[DFT-r2SCAN] indium zinc oxide (amorphous, 1 In per 3 Zn), Zn atom (bonded to 4 O; to 5 O without the defect; 2.22 Å from the defect) at an O vacancy (charge 0; the missing O was bonded to 2 In and 2 Zn; nearest metals Zn at 1.6 Å, In at 2.0 Å, Zn at 2.2 Å, In at 2.6 Å and Zn at 2.7 Å) (remark: not checked against measurements; a learned potential made the glass; it may ionize in a larger cell; with the core hole its sign may differ): initial-state contribution to the Zn 1s binding energy shift from the average over Zn atoms in the defect-free film = 0.49 eV, Zn 1s binding energy shift in the initial-state approximation, relative to the same atom without the defect = 0.29 eV
[harmonic transition-state theory on rev-vdW-DF2] MoO2Br2* → MoO2Br* + Br* on Mo(110) precovered with 5.3 Br/nm², 1.12 nm² cell (remark: this method missed its lab check on clean surfaces' barriers; the barrier may be too high, as the path starts above the reactants' lowest state; the layer rearranges into a higher form than its reference, and a lower one may exist; may be too fast, as any rise to the separated fragments isn't counted): log10 γ (reaction probability per gas-phase collision with the surface, no blocking by the layer, 300 °C) = 0.0
[DFT-r2SCAN] MoSi2 [I4/mmm, No. 139], Ag diffusion via vacancies, on Si's site, paired with a vacancy of Si (remark: not checked against measurements; may not be converged with the cell's size): impurity–vacancy binding energy (positive if attractive) = -0.35 eV
[RPBE ΔSCF on r2SCAN+rVV10 geometries] clean Rh(111), Cl atom (bonded to 3 Rh of the surface) of the adsorbed product of the step AlCl3 → AlCl2* + Cl*, coverage 1.01 per nm² (remark: its lab check passed, but had no case like this; the product may have lower forms): Cl 2p3/2 core-electron binding energy (CEBE) from E_F on a scale anchored to one measured line = 198.65 eV
[transition-state theory on ωB97M(2)//PBE0-D3(BJ)] gas-phase reaction SeH(NiPr2) → SeH(NHiPr) + propene (remark: not checked against measurements): log10 of the high-pressure-limit unimolecular rate constant k∞ in s⁻¹ at 200 °C = -16.5, log10 of the high-pressure-limit unimolecular rate constant k∞ in s⁻¹ at 300 °C = -11.2, log10 of the high-pressure-limit unimolecular rate constant k∞ in s⁻¹ at 400 °C = -7.5
[PBEsol ΔSCF on r2SCAN+rVV10 geometries] O-covered Ir(111) (0.25 ML, fcc sites, 2×2), C atom (bonded to 2 H and 2 C; 2.5 Å above the adsorbate-free surface's top heavy atom) of intact adsorbed Ru(EtCp)2, coverage 0.98 per nm² (remark: its lab check passed, but had no case like this; partly dissociated, with a bond stretched by over 18%; the hole is probably overscreened in this small cell): C 1s core-electron binding energy (CEBE) from E_F on a scale anchored to one measured line = 284.73 eV
[rev-vdW-DF2] NF2/Cu(111), clean surface, coverage 1.14 per nm², intact (remark: the same calculation in r2SCAN+rVV10 missed its lab check): adsorption energy, negative when adsorption is favourable = -1.08 eV
[HSE06 (partly with r2SCAN force constants) + T-matrix and Boltzmann transport] α-Al2O3, substitutional Si impurity at the Al site (Si_Al), charge -1, no free-carrier scattering, 1e20 defects/cm³ (remark: the same calculation in r2SCAN missed its lab check on dopants that give free carriers): average mass-only phonon-defect scattering rate at 2 THz = 0.00012 ns⁻¹, average mass-only phonon-defect scattering rate at 3 THz = 0.00068 ns⁻¹, average mass-only phonon-defect scattering rate at 4 THz = 0.0024 ns⁻¹, average mass-only phonon-defect scattering rate at 6 THz = 0.020 ns⁻¹, average mass-only phonon-defect scattering rate at 8 THz = 0.13 ns⁻¹, average mass-only phonon-defect scattering rate at 12 THz = 0.19 ns⁻¹
[B2GP-PLYP-D3(BJ)//ωB97X-D3(BJ)] gas-phase ion-pair formation e⁻ + P(OMe)3 → P(OMe)2⁺ + OCH3⁻ + e⁻ (remark: not checked against measurements): thermochemical threshold at 0 K = 8.80 eV
[ωB97M-V/SMD//B3LYP-D4 with 12 explicit outer waters plus a DLPNO-CCSD(T) correction found without them] the aqueous equilibrium [Cu(H2O)4]⁺ + CH4N2O ⇌ [Cu(CH4N2O)(H2O)2]⁺ + 2 H2O, ligand, in any protonation state: urea (remark: the same calculation in ωB97M-V/SMD missed its lab check; the method's mean absolute error on like measurements is 2.3 log units): common logarithm of the equilibrium binding constant at 25 °C = 2.2
[harmonic transition-state theory on rev-vdW-DF2] splitting of surface-bound MoO2(NH)Cl into surface-bound MoO2NCl and one hydrogen adatom on the (001) face of beta-Mo2N terminated by molybdenum and nitrogen (remark: this method missed its lab check on barriers; the program warned about an electronic state): log10 k_fwd (s⁻¹) at 200 °C = 0.2, log10 k_fwd (s⁻¹) at 300 °C = 2.5, log10 k_fwd (s⁻¹) at 400 °C = 4.1
[HISS] an O vacancy near the interface of orthorhombic Hf0.5Zr0.5O2(100) on amorphous SiO2, 0.7 Å into the orthorhombic Hf0.5Zr0.5O2 from interface 1, total charge 0, reaction: the O vacancy + H2 → 2 H on its cations (remark: one path at one site in one model; the H2 is bound to the site; not checked against measurements): final-state energy on the reaction path, measured from the unreacted neutral site and isolated H2 = -1.44 eV
[DFT-r2SCAN] wurtzite Al0.83Sc0.17N with compensating vacancies on 2.08% of the cation sites and compensating vacancies on 2.08% of the N sites, stress-free, one quasi-random Al39Sc8N47 cell, uniform polarization reversal through the layered hexagonal structure: half of the polarisation reversal 2P_s along the c-axis = 115.3 μC cm⁻²
[optB88-vdW//rev-vdW-DF2] CH3CH(CH3)NC(CH2)NC(CH3)CH3(a) → CH3CH(CH2)NC(CH2)NC(CH3)CH3(a) + H(a) on NiSi(111)-Ni/Si (remark: the same calculation in rev-vdW-DF2 missed its lab check): activation barrier relative to the adsorbed reactant = 1.86 eV
[r2SCAN-D4//ωB97X-D3(BJ)] the reactant complex of the gas-phase abstraction GeCl2 + SiH3 → GeCl + SiH3Cl, doublet (remark: not checked against measurements): relative enthalpy ΔH at 298 K (isolated reactants taken as zero) = -119.4 kJ/mol
[DFT-PBEsol] Mg-doped rutile TiO2 with 1 Mg replacing Ti and 1 O vacancy per 8 formula units, lowest arrangement found, (001) film at +2% biaxial strain, space group P1, the ideal rutile cell's axes a ≤ b (remark: the same calculation in PBEsol on the r2SCAN+rVV10 structure missed its lab check): optical dielectric constant ε_opt (E ∥ a) = 5.73, high-frequency dielectric constant along b = 5.78, optical-frequency dielectric constant for E ∥ c = 6.73
[DFT-r2SCAN] zinc-blende GaP [F-43m, No. 216], O-Si pair (O_P–Si_Ga), in its lowest form at each charge (remark: the pair may not be bound; not checked against measurements): minimum eigenvalue of the elastic dipole tensor P(q = +2), electron chemical potential at the VBM (positive for a defect that expands the host) = -7.7 eV, middle eigenvalue of the elastic dipole tensor, charge state +2, E_F at the valence band maximum (positive for lattice expansion) = 1.4 eV, P_1 in the +2 charge state for E_F = E_v (elastic dipole principal values ordered P_1 ≥ P_2 ≥ P_3, positive for dilatation of the crystal) = 2.0 eV
[rev-vdW-DF2//r2SCAN+rVV10] bare Cu2O(111), reaction Cu* + Hacac(g) → Cu(acac)* + H* (on O) at a top Cu atom (originally bonded to 1 O), 1.24 nm² cell (remark: not checked against measurements): ΔE_rxn for the ligand-uptake step = -0.99 eV
[ωB97M-V/SMD//B3LYP-D4] the second intermediate in the aqueous cleavage of the Si-O bond of Si(OCH3)2(CH2OC(O)(C(CH3)(=CH2)))-OCH3 by acid hydrolysis with H3O⁺, 3 further explicit waters, etchant at 1 mol/L, associative path; at this point: adduct: Wiberg index of the scissile Si–O bond to the leaving group = 0.37, IAO charge on the central Si atom = 1.74 e, IAO atomic charge on the departing O atom = -0.56 e
[r2SCAN+rVV10] (101)-oriented alpha-cristobalite SiO2 with 4.9 Q3 Si-OH surface sites per nm², band of the Si-O stretch of OH bonded to Si (the lower in wavenumber of 2 such; one mode per cell) at the reacting site after the step O-SiH2I* + H2O → O-SiH2(OH)* + HI (earlier: SiH2I2 binds at O-H and loses I as HI), 1.6 nm² cell (remark: the product may have lower forms): mean bond length ⟨r⟩ of the stretching bonds = 1.645 Å, axial component of the bond's Cartesian interatomic force constant = 25.2 eV/Å², relative contribution of the named vibration to the band = 75 %
[r2SCAN-D4//ωB97X-D3(BJ)] gas-phase reaction e + HfOBr → HfO + Br⁺ + 2e (remark: not checked against measurements): thermochemical threshold at 0 K = 15.94 eV
[r2SCAN ΔSCF on HSE06 geometries] Si(110) with an overlayer of SiO2, Si atom (bonded to 3 Si at 2.35 to 2.41 Å; 2.1 Å from the defect's centre; 3.0 Å into the Si from the interface) at a Si vacancy (charge -1; spin moment 1 μB; 4.8 Å into the Si from the interface) in a stack (remark: atoms' shifts narrowly missed their lab check; one small model of the interface; the mean of any spin-split line; includes a move of the unpaired electrons, which photoemission may not show; the frozen core made Si's shifts 12% too large in test molecules): Si 2p chemical shift relative to the same atom in the absence of the defect = -1.05 eV
[r2SCAN on r2SCAN+rVV10 geometries] clean TiN(100) surface, O atom (in C3H5O2; bonded to C, and to Ti of the surface; one of 2 alike) of reacted EtCOOH (split into C3H5O2 (on Ti) and H (on Ti)), coverage 0.86 per nm² (remark: other products may be lower): Q_Bader of O (ground state) = -1.25 e, QTAIM charge of O in the presence of the core hole, including the hole's charge = -0.76 e, ΔN_Bader of the adsorbate (core-hole state minus ground state, overestimates charge transfer) = 0.53
[DFT-r2SCAN] diamond cubic Si, Zn-F pair (Zn_Si–F_i), charge -1, C1 symmetry, atom: the defect's F, with 1 Si and 1 Zn as neighbours: bond angle θ(Si-F-Zn) = 162 degrees
[RPBE//rev-vdW-DF2] IrCl(CO)2 adspecies on the Si-terminated (011) surface of IrSi (cell axes b < a < c) (remark: the same calculation in rev-vdW-DF2 missed its lab check): energy of formation from Ir(s), CH4(g), H2O(g), HCl(g) and H2(g) = 2.25 eV
[rev-vdW-DF2//r2SCAN+rVV10] Si2H6 adsorbed on hydroxylated wurtzite ZnO(10-10), with 3.0 terminal OH, 3.0 bridging OH and 3.0 H2O per nm², coverage 0.75 per nm², reacted: split into SiH3 (on O) and SiOH4 (with OH from the surface, unbound), 1 Si-Si bond opened (remark: not checked against measurements; electrons probably enter the slab's conduction band, so it's sensitive to the cell and method; other products may be lower): reactive chemisorption energy, gas-phase reference (negative = exothermic) = -0.37 eV
[harmonic transition-state theory on r2SCAN+rVV10//rev-vdW-DF2] reaction Ru(chd)* → Ru(cyclo[CH2CHCHCHCHCH])* + H* on Ru(10-15), chd: 1,3-cyclohexadiene (remark: the same calculation in rev-vdW-DF2 missed its lab check on barriers): log10 k_fwd (s⁻¹) at 200 °C = 10.3, log10 k_fwd (s⁻¹) at 300 °C = 10.7, log10 k_fwd (s⁻¹) at 400 °C = 11.1, 300 °C reverse rate constant per site at unit coverages, log10(k/s⁻¹) = 5.9
[r2SCAN+rVV10 on rescaled rev-vdW-DF2 geometries] Sn_Si in δ-Ni2Si(100) (Ni termination, depth 3.1 Å), axes b < a < c (remark: the same calculation in rev-vdW-DF2 missed its lab check on pure metals; the clean slab may be magnetic): substitutional energy of Sn at the Si site (reference states: crystalline α-Sn and Si) = 1.93 eV
[r2SCAN+rVV10] AbA-CaC stacking configuration of an R-type MoSe2-on-WSe2 bilayer, sites lettered from the bottom, anions in capitals, strained to a common lattice, in an applied vertical field D/ε0, positive upward, atoms held fixed (remark: not checked against measurements): energy relative to AbA BcB stacking under an applied field of 2 V/nm = 0.05 meV per unit cell
[HSE06 on r2SCAN+rVV10 geometries] a stack of MoS2, MoS2 and WS2 (bottom to top) in AbA BaB CbC stacking, sites lettered from the bottom, anions in capitals, strained to a common lattice (remark: not checked against measurements): valence band edge E_v at the zone centre relative to the vacuum above the top surface = -5.722 eV, share of the VBM partial charge density in layer 1 from the bottom = 13 %, share of the VBM partial charge density in layer 2 from the bottom = 52 %, share of the VBM partial charge density in layer 3 from the bottom = 35 %, conduction band edge at K with respect to the vacuum level above the slab = -4.153 eV, fraction of the CBM state localized on layer 1 from the bottom = 0.00 %
[DFT-PBEsol] perovskite SrTiO3/SrSnO3 (111) superlattice, 2 and 2 cation planes in turn, stress-free, space group Pc (remark: not checked against measurements): lowest non-acoustic phonon frequency at the gamma point (40-atom cell, LO-TO splitting omitted) = 66 cm-1, frequency of the hardest optical Γ mode in the 40-atom cell with no LO-TO correction = 772 cm-1
[ωB97M-V/C-PCM//B3LYP-D4] the aqueous cleavage of the Si-Si bond of SiH3-SiH3 (a cluster model of silicon) by water (helped by F⁻), 3 further explicit waters, etchant at 1 mol/L, direct path with no adduct (remark: this method missed its lab check; the change with temperature is unreliable; rough, as its top isn't a saddle): per-bond log10 TST rate (rate in s⁻¹) for 1 M etchant at T = 80 °C = -2.8